DFT results

- rhombohedral K3TaPoSe3 [R3m]: r2SCAN shifted to the HSE06 gap+SOC theoretical onset above band gap 0.02 eV, onset of direct absorption at 10 per μm 2.71 eV, direct absorption at 589 nm 0.00 per μm, efficiency of an ideal solar cell 0.5 μm thick by direct absorption 17.6 %
- orthorhombic Cu3Ag [Pmmm]: r2SCAN colour CIELAB (L*) 86, colour CIELAB (a*) 3, colour CIELAB (b*) 8, colour CIELAB (C*) 9